Compound & System & Functional & Remark & Result \\
\hline
clean amorphous InGaZnO4 & surface Zn atom (bonded to 3 O, and to Cl of the adsorbate; 1.7 Å below the adsorbate-free surface's top heavy atom) beside intact adsorbed SiMe3Cl, coverage 0.86 per nm² & r²SCAN ΔSCF on r²SCAN+rVV10 geometries & its lab check passed, but had no case like this; one small patch, and a learned potential made the glass; at best metastable, as a reacted form is lower & Zn 2p3/2 CLS relative to the substrate component 0.50 eV; initial-state contribution to the substrate-referenced zinc 2p3/2 binding-energy shift 0.48 eV; Zn 2p3/2 XPS shift due to final-state effects, measured from the substrate's own peak 0.02 eV \\
hydroxylated (0001) surface of wurtzite ZnO with 5.6 bridging OH groups per nm² & surface Zn atom (bonded to 4 O; 1.3 Å below the adsorbate-free surface's top heavy atom; one of 2 alike) beside intact adsorbed MeOH, coverage 0.92 per nm² & HSE06 ΔSCF on r²SCAN+rVV10 geometries & the slab has an unscreened polarization field; the slab's own field lowers the top's lines by roughly 0.2 eV against the substrate's; a bond of the surface opens & Zn 2p3/2 CLS relative to the substrate component 0.36 eV \\